Within LDA, Zr-site Hf (Hf_{Zr}) in ZrTa2AlC2 (P63/mmc) (1 in 8) is found to have a DOS near E_F (about ±0.4 eV) of 0.289 states/eV per atom.

RbC2O2 (P-1) was studied in HSE12, where its calculated width of the largest electronic gap close to E_F equals 4.640 eV and its calculated E_gap (HOMO-LUMO) equals 4.640 eV.

Within HSE06, a (110)-oriented surface of MgZr2Ti (P4/mmm) (8.5 Å film) is found to have a DOS near E_F (about ±0.2 eV) of 0.820 states/eV per atom.

Within r2SCAN, Te-site Sb (Sb_{Te}) in Sr2OTe (Cmcm) (1 in 8) is found to have a total spin magnetic moment of the cell of 1 μ_B.

The (110) surface of TiV2 (I4/mmm) (10.7 Å film) was studied in PBEsol, where its DOS near E_F (about ±0.2 eV) equals 1.683 states/eV per atom.

Within HSE06, the (110) surface of MgZrPdCu (F-43m) (13.6 Å film) is found to have a calculated energy gap of 0.00 eV.

The neutral Br vacancy (V_{Br}) (next to 3 Ca) in a sheet of Ca2MnBr6 (27-atom cell) was studied in PBEsol (remark: doubtful), where its IP equals 3.67 eV.

Within LDA, a (110)-oriented surface of CoPt3 (Pmmm) (6.6 Å film) (remark: doubtful) is found to have a spin polarization P close to the Fermi level of -32.13 %.

Within HISS, a film, in (100) orientation, of Ti2C (dititanium carbide) (about 10 Å thick, with Ta for the outermost Ti) is found to have a DOS near E_F (about ±0.2 eV) of 0.362 states/eV per atom.

Within LDA, Cr9Li2Si16 (P1) (close pair) (remark: doubtful: it includes the strain energy of another functional's geometry) is found to have a pair association energy (negative favors association) of 0.541 eV.

Neutral antisite Al on the Cu sublattice (Al_{Cu}) (site 2 of 3) in TaNbCu2Al2 (Amm2) (36-atom cell) was studied in PBEsol, where its DOS near E_F (about ±0.4 eV) equals 0.584 states/eV per atom.

Within r2SCAN, Ga-site Zn (Zn_{Ga}) (2-fold site) in FeGa5 (I4/mcm) (1 in 20) is found to have a DOS near E_F (about ±0.4 eV) of 0.409 states/eV per atom, a spin polarization P close to the Fermi level of -21.54 % and a largest atomic spin magnetic moment of 1.795 μ_B.

A neutral At vacancy (site 2 of 3) in K4NaAt5 (R-3m) (30-atom cell) was studied in MS0, where its calculated width of the largest electronic gap close to E_F equals 2.723 eV and its calculated E_gap (HOMO-LUMO) equals 0.099 eV.

Neutral antisite Fe on the Rh sublattice (Fe_{Rh}) in FeRh2Al3 (P4/mmm) (24-atom cell, from the pure elements) was studied in WC (remark: doubtful: it includes the strain energy of another functional's geometry), where its defect formation enthalpy ΔH_f equals 1.82 eV.

Within vdW-DF2, NaInSeTe (Cc) is found to have a calculated width of the largest electronic gap close to E_F of 1.138 eV and a calculated E_gap (HOMO-LUMO) of 1.138 eV.

Within r2SCAN, a film, in (100) orientation, of CsHSe (about 10 Å thick (on the ordered crystal's own axes), with Rb for the outermost Cs) is found to have a CBM depth below vacuum of 1.36 eV.

Cu substituting for Au in HfAuN (R-3m) (1 in 8) was studied in PBEsol+SOC, where its substitution energy equals 0.91 eV.

A (100)-oriented surface of BaMgY2O5 (Immm) (7.5 Å film) was studied in SevenNet-0 (machine-learned potential), where its surface energy per unit area equals 1.08 J/m^2.

Within MACE-MPA-0 (machine-learned potential), Ga substituting for Sn in SnSi9 (I-4) (1 in 4) is found to have a substitution energy of -0.10 eV.

Within PBEsol, a (100)-oriented surface of CdSe (cadmium selenide) (Pmmn) (8.6 Å film) is found to have a surface energy per unit area of 0.30 J/m^2.

When the (0001) surface of Co (P63/mmc) is measured, the work function is 5.2 eV (single crystal, (0001) face, angle-resolved photoemission). A (0001)-oriented surface of hcp cobalt (P63/mmc) (13.9 Å film) was studied in HSE06 (remark: doubtful: the cells may be in different spin or electronic states, so their differences needn't come from the stated change), where its E_vac − E_F equals 4.70 eV.

When bulk ZnSe (phase not stated) is measured, the band gap is 2.7 eV (300 K, direct; zincblende and wurtzite not distinguished). Within PBEsol, a (010)-oriented surface of ZnSe (zinc selenide) (Pmmn) (6.1 Å film) is found to have a calculated energy gap of 1.87 eV.

Within HISS, a film, in (110) orientation, of MoNi2Zn (about 7 Å thick, with W for the outermost Mo) is found to have a DOS near E_F (about ±0.2 eV) of 0.393 states/eV per atom.

Within r2SCAN, a (100)-oriented surface of Pd5Au2Te (I4/mmm) (6.1 Å film) is found to have a DOS near E_F (about ±0.2 eV) of 0.702 states/eV per atom.